Computed values

At the PBE level, NiSbTe (space group P3m1) shows a cell volume per atom of 23.0 Å³ per atom.